| formula | space group | case | method | remark | total lanthanum spin population [electrons] | total oxygen spin population [electrons] |
|---|---|---|---|---|---|---|
| hexagonal La2O3 | P-3m1 | vacancy of O next to a vacancy of O, charge -3, spin 3/2, on the O site with 4 La at a mean 2.39 Å and the O site with 4 La at a mean 2.39 Å, about C2h symmetry | DD-PBE0 on HSE06 geometries | the ground state is unsure | 1.97 | 1.03 |